With DFT-PBEsol, we obtain for SnGe4Se4Te (R3m) (remark: doubtful: the gap is so narrow that the bands may be inverted) a hole effective mass m_h* harmonically averaged over directions of 0.186 m_e.